First-principles data

r²SCAN+rVV10 run on amorphous HfO₂ with 6.7 OH per 100 Å² of surface, reaction Hf(NMe2)4 → HfC8H24N4(H)* (in which the surface's O-H bond parts, with what it took from the surface in brackets; Hf(NMe2)4 = tetrakis(dimethylamido)hafnium) at a full inhibitor layer of dichlorodimethylsilane (bound by SiMe2Cl2 + H* → SiC2H6Cl* + HCl; 3.3 per nm²), 1.19 nm² cell (remark: one patch of a glass that a learned potential made) finished: r‡(N–H) for the reacting atoms = 1.41 Å, r‡(O–H) for the reacting atoms = 1.18 Å